First-principles data

[DD-PBE0] interstitial O in non-crystalline In2O3, site whose q = 0 relaxed structure is a peroxide, In–O distances 2.13 and 2.32 Å to one O and 2.18, 2.20 and 2.47 Å to its partner (remark: a learned potential made the glass; not checked against measurements, and a related check on crystals missed; one site in one model): transition level (0/-2) below Ec = 1.24 eV, transition level (0/-2) above Ev = 1.31 eV
[r2SCAN+rVV10] a free-standing (010) film of 8 cation layers cut from polar orthorhombic (Pca21) ZrO2, polar axis c, with 2 × (O replaced by 2 F) on each face per 27 Å² cell (remark: the same calculation in HSE06 missed its lab check; the k-mesh can miss a band edge): ionisation energy I from bulk Ev (mean of top and bottom faces) = 7.88 eV
[HSE06 on r2SCAN+rVV10 geometries] a vacancy of Al at the 180° domain wall on (10-10) in wurtzite AlN, the zigzag inversion boundary IDB*, charge -3, one defect per 185 Å² of wall, wall moving held flat (remark: not checked against measurements; uncorrected for its images' field, which can attract the wall): activation energy for the domain wall to step through the defect (easier direction) = 4.024 eV, energy barrier for the DW to step through the point defect, hard direction of motion = 5.061 eV, ΔE_barrier for the DW to pass the defect, overall, easier direction = 6.646 eV, largest overall uphill energy for the domain wall to get past the defect, harder of the two directions = 6.652 eV
[ωB97X-D3(BJ)] gaseous GeHI3⁻, doublet, anion of: triiodogermane: Ge–H separation = 1.556 Å, centre-to-ligand Ge–I distance = 2.671 Å, bond angle ∠(H–Ge–I) = 97 deg, smallest I–Ge–I bond angle = 118 deg, ∠(I–Ge–I)_max = 119 deg
[rev-vdW-DF2] AP-stacked bilayer ZrSe2 along the sliding path from AbC AcB to AbC BaC, with -2% biaxial strain applied, stacking notation starts at the bottom, capitals mark anions (remark: not checked against measurements; rough, as the gap is nearly or fully closed): electrostatic potential step change (top − bottom, in vacuum) = -186.4 mV, switchable P_2D (half the absolute change in vertical dipole per area) = 0.825 pC/m
[rev-vdW-DF2//r2SCAN+rVV10] Si(111) with one Br on each top Si atom, etch step (*Si)2SiBr2 + HBr(g) → (*Si)SiBr3 + *SiH (HBr breaking the Si-Si back bond; once the site has reacted with 1 HBr), A = 1.15 nm² per surface cell (remark: r2SCAN+rVV10 missed its lab check on barriers; a barrierless path may exist; a higher saddle may lie on the way; includes the strain of a crowded layer; other bonds change too; the saddle covers only a later part of the step): energy barrier from the adsorbed state = 0.14 eV, energy of the TS referenced to the separated reactants = -0.09 eV, max_(i<j) (Ej − Ei) along the reaction path = 0.14 eV
[r2SCAN] non-crystalline In–Ga–Zn oxide with [In]:[Ga]:[Zn] = 3:1:2, O atom (bonded to 2 In and 1 Zn at 1.88 to 2.10 Å), quenched sample no. 2, free of defects (remark: such values missed their lab check; a learned potential made the glass): C_Q (e²qQ/h) of ¹⁷O = 4.95 MHz, quadrupole asymmetry parameter η = 0.56
[r2SCAN ΔSCF on r2SCAN+rVV10 geometries] InGaZnO4 (amorphous, bare surface), Zn atom (bonded to 2 Cl, and to 2 O of the surface) of intact adsorbed ZnCl2, 0.86 nm⁻² coverage (remark: its lab check passed, but had no case like this; one small patch, and a learned potential made the glass; its calibration, in a metal, may not carry over): Zn 2p3/2 XPS peak position on a binding-energy scale zeroed at the adsorbate-free surface's vacuum level and calibrated with one measured line = 1028.38 eV
[RPBE-D3//r2SCAN+rVV10] AlMe3 adsorbed on β-Si3N4(0001) with 6.0 Cl and 6.0 NH per nm², molecular adsorption, coverage 0.67 nm⁻² (remark: not checked against measurements; counts from the monomer, though the vapour can be largely dimers; at best metastable, as a reacted form is lower in r2SCAN+rVV10): energy of adsorption, negative when adsorption is favorable = -0.34 eV
[ωB97M-V//ωB97X-D3(BJ)] gas-phase dissociative electron attachment e⁻ + SiF4(NMe3) → SiF4⁻ + NMe3 (remark: not checked against measurements): thermochemical onset at 0 K = 0.89 eV
[r2SCAN+rVV10] Si4O5N2 in non-crystalline form, one CO2 molecule, bottleneck of one cell, ring = 8 Si + 4 N + 4 O, d(bottleneck center–nearest atom) = 1.93 Å in the unperturbed host, guest–host d_min = 2.29 Å for C···O (remark: a learned potential made the glass; for the intact gas, which may also react with the glass): hop distance over the barrier = 3.4 Å, max. net displacement of a matrix atom in the diffusion jump = 0.6 Å, activation energy for that single hop out of the shallower well (coarser computational settings) = 0.69 eV, single-jump Ea from the more stable side (coarser settings) = 2.08 eV
[transition-state theory on optB88-vdW//r2SCAN+rVV10] methylated amorphous SiO2 (a model of SiOCH), with 2.8 Si-CH3 and 1.4 OH per nm², hexafluoroacetylacetone (enol) adsorbed, 1.45 nm² cell (remark: not checked against measurements; one patch of a glass that a learned potential made; the slab may have a lower form): Ea(molecular desorption, 250 °C) in the Arrhenius rate law = 0.91 eV, common logarithm of k_des in s⁻¹ for the molecularly adsorbed species leaving intact at 150 °C = 7.3, common logarithm of k_des in s⁻¹ for the molecularly adsorbed species leaving intact at 250 °C = 9.4, common logarithm of k_des in s⁻¹ for the molecularly adsorbed species leaving intact at 350 °C = 10.8, common logarithm of k_des in s⁻¹ for the molecularly adsorbed species leaving intact at 450 °C = 11.8
[r2SCAN] an O vacancy with added 2 F near the interface of amorphous HfO2 on amorphous In3GaZn2O8, 2.9 Å into the amorphous In3GaZn2O8 from interface 1 (remark: one site in one model; includes a wider rearrangement of the stack; a lower structure may be missing; not checked against measurements): −ΔE for the capture of 2 free F atoms, EF at the VBM of a-In3GaZn2O8 = 6.64 eV, binding energy of 2 F relative to free atoms (positive = bound), with the Fermi level at midgap of amorphous In3GaZn2O8 = 7.82 eV, passivation energy gain relative to 2 free F atoms (positive = bound), for the Fermi level at EC in a-In3GaZn2O8 = 9.00 eV
[ωB97M-V without VV10//ωB97X-D3(BJ)] gaseous AlH2(CF3), name: dihydrido(trifluoromethyl)aluminium: permanent electric dipole moment = 2.46 D
[PBEsol ΔSCF on r2SCAN+rVV10 geometries] bare, unpassivated NiSi(010) (space group No. 62, Pnma setting, b shortest), surface Ni atom (bonded to 5 Si, and to Mg of the adsorbate; 0.1 Å below the adsorbate-free surface's top heavy atom) beside intact adsorbed MgCp2, 0.89 nm⁻² coverage (remark: its lab check passed, but had no case like this; the thin slab distorts; the surface is metastable, as it has a lower form; partly dissociated, with a bond stretched by over 18%; at best metastable, as a reacted form is lower): Ni 2p3/2 binding energy shift relative to the substrate peak = -0.54 eV
[r2SCAN+rVV10] bare buckled-dimer Ge(100), p(2×2) cell, following oxygen adsorption to 12.5 × 10¹⁴ cm⁻², A = 1.28 nm² per surface cell (remark: a rebuilt layer, which a real surface needn't reach; from a provisional projection): mean ICOHP of the intact Ge–Ge back bonds before modification, for surface Ge bonded to 2 O of the added atoms = -4.79 eV, mean ICOHP of remaining germanium–germanium back bonds after the modification at surface Ge attached to 2 added O = -5.32 eV
[ωB97M-V/SMD//B3LYP-D4] aqueous Si(OSi(OH)3)2F-OSi(OH)3, starting structure, before any attack on the bond at the dash: Wiberg index of the scissile Si–O bond to the leaving group = 0.74, IAO partial charge of the central Si = 2.04 e, IAO partial charge of the leaving oxygen atom = -1.02 e, highest occupied molecular orbital (HOMO) energy = -11.605 eV, LUMO level (possibly a diffuse orbital) = 0.393 eV
[HISS] baddeleyite-type HfO2, P-on-O substitution (P_O), O site surrounded by 3 Hf atoms averaging 2.08 Å away, m_tot(q = +2) = 1 μB, m_tot(q = +1) = 0 μB, q = +1 not in its ground-state configuration (remark: it has rearranged away from the named sites; one charge is never the lowest (negative U); such values missed their lab check): 0 K emission peak width (FWHM) for capture of a CBM electron by the +2 charge state = 0.52 eV
[HSE06+rVV10 on r2SCAN+rVV10 geometries] one Zn atom on free-standing monolayer 1H-MoS2 with Re in place of one Mo, where it lands, in a periodic sheet of 81 atoms (remark: the spin state depends on the k-mesh): highest occupied molecular orbital (HOMO) energy with respect to the vacuum on the atom's side of the sheet = -4.69 eV, lowest unoccupied level relative to vacuum on the atom side = -4.27 eV
[ωB97M-V//ωB97X-D3(BJ)] the gas-phase dissociation ZrOF2⁻ → ZrF2 + O⁻ (remark: not checked against measurements; a ground state's spin is unsure): fragmentation energy at 0 K = 7.55 eV
[G0W0@r2SCAN + r2SCAN relaxation energies] rutile MgF2 [P42/mnm], Ga on Mg's site (remark: the host's gap may be too narrow; not converged with the cell's size; not checked against measurements): transition level (+1/-1) above Ev = 9.00 eV
[transition-state theory on r2SCAN+rVV10] amorphous Si40O40N18C10H14 cell representing SiOCN with 11 at.% H, one NH3 molecule, at one cell's bottleneck, in a ring of 8 Si, 1 C, 2 N and 5 O atoms, centred 2.03 Å from the nearest atom of the undisturbed glass, closest contact H to H 2.07 Å (remark: not checked against measurements; the glass is a bond-switching model; uncertain by an order of magnitude or more; a real film may be far more permeable): decimal logarithm of the permeability P (mol m⁻¹ s⁻¹ Pa⁻¹) of that simulation cell in the dilute-gas limit at 200 °C = -18.0, decimal logarithm of the permeability P (mol m⁻¹ s⁻¹ Pa⁻¹) of that simulation cell in the dilute-gas limit at 400 °C = -17.1
[optB88-vdW//rev-vdW-DF2] reaction Mo((CH3)3CNH)((CH3)3CN)(NH)* → Mo((CH3)3CN)(NH)* + (CH3)3CNH* on Mo/N-terminated β-Mo2N(001) (remark: this method puts whole depositions too far uphill; the program warned about an electronic state): surface reaction energy ΔE, each adsorbate in its own cell = 0.03 eV
[transition-state theory on rev-vdW-DF2//r2SCAN+rVV10] amorphous WO3 with 4.1 OH per nm² (a model of tungsten's native oxide), carrying the product of O-H* + MoO2Cl2 → O-MoO2Cl* + HCl, reaction MoO2Cl* + H2 → (MoO2Cl·H2)* (with its H-H bond parted), A = 1.46 nm², P = 10 Pa (remark: not checked against measurements; a spin crossing wasn't calculated; one patch of a glass that a learned potential made; the path was followed in a higher electronic state; the precursor's own reaction is doubtful; the product can fall back, so it assumes a further step that takes 1 s; with estimated vibrations): log10(net TOF / s⁻¹) at 150 °C, without competing reactions = -17.2, log10(net TOF / s⁻¹) at 250 °C, without competing reactions = -13.5, log10(net TOF / s⁻¹) at 350 °C, without competing reactions = -12.4, log10(net TOF / s⁻¹) at 450 °C, without competing reactions = -12.2